Simulation summary

Ti2MoC [C2/m] (on the lattice of Ti2NbC) was studied in HISS, where its computed energy gap equals 0.00 eV.

Mg3CuS3Se [Cm] was studied in DFT-LDA, where its mean atomic volume equals 21.7 Å³ per atom.

Within TPSS, Ta2Co [I4/mcm] (remark: doubtful: it includes the strain energy of another functional's geometry) is found to have an E_form of -0.24 eV atom⁻¹.

RuAg [P3m1] (on the lattice of RuIr) was studied in HSE, where its DOS within ~0.2 eV of EF equals 0.643 states/eV per atom.

Within HSE12, Hf2In2N [R-3m] (at 8 GPa) is found to have a mean atomic volume of 17.6 Å³ per atom.

Within SevenNet-0 (machine-learned potential), Sc3Ru2Ni [P4/mmm] is found to have a compression modulus of 119 GPa.

SrMgPd2Zn [I-4m2] was studied in r²SCAN+SOC, where its E_form equals -0.57 eV atom⁻¹.

AlBP2 [P3m1] (+1% uniaxial strain along [1-100]) was studied in GGA-PBEsol, where its mean atomic volume equals 15.9 Å³ per atom.

PbCdSe2 [P-4m2] was studied in GGA-PBEsol (remark: without LO-TO splitting), where its highest Γ-point phonon frequency equals 177 1/cm.

Within GGA-PBEsol, MgCdHg2S4 [Cm] is found to have an E_form of -0.61 eV atom⁻¹.

Within GGA-PBEsol, GaAl6P3As4 [C2/m] is found to have an E_form of -0.26 eV atom⁻¹.

Within PET-OMat-S (machine-learned potential), Ti2TaIn [P4/mmm] (remark: without LO-TO splitting) is found to have a highest Γ-point phonon frequency of 237 1/cm.

Mn2FeGe [F-43m] was studied in PET-OMat-S (machine-learned potential), where its min. optical phonon freq. at Γ (imag. as negative) equals 219.9 1/cm.

Pd2InAl [Fm-3m] was studied in BEEF-vdW (remark: doubtful: it includes the strain energy of another functional's geometry), where its E_form equals -0.57 eV atom⁻¹.

Ba3SrHf4O12 [Amm2] was studied in GGA-PBEsol (remark: without LO-TO splitting), where its highest Γ-point phonon frequency equals 807 1/cm.

lead(II) metasilicate (PbSiO3) [Pm-3m] (-4.5% biaxial strain in the (001) plane, other dimensions held) was studied in HSE, where its computed energy gap equals 3.50 eV.

Within DFT-LDA, Cs3Rb3Cl2Br4 [C2] is found to have a CBM effective mass of 0.38 m₀.

manganese fluorotitanate (MnTiF6) [Fm-3m] (-2% uniaxial strain along [111]) was studied in PBEsol+U, where its mean atomic volume equals 15.5 Å³ per atom.

chalcopyrite cadmium silicon diphosphide (+1% uniaxial strain along [100]) was studied in GGA-PBEsol (remark: without LO-TO splitting), where its highest Γ-point phonon frequency equals 474 1/cm.

Within PET-OMat-S (machine-learned potential), Sn4GeTe5 [I4] (+3.38% shear strain between [100] and [001]) is found to have a min. optical phonon freq. at Γ (imag. as negative) of 39.18 1/cm.

ScZrNiZn [P4mm] was studied in HSE, where its computed energy gap equals 0.00 eV.

Within GGA-PBEsol, CsMgAgS2 [Cmme] is found to have an E_form of -1.04 eV atom⁻¹.

Within HSE03, HfV3S6 [R-3] is found to have a compression modulus of 43 GPa.

RbBa2TaO5 [Immm] was studied in mBEEF, where its mean atomic volume equals 17.9 Å³ per atom.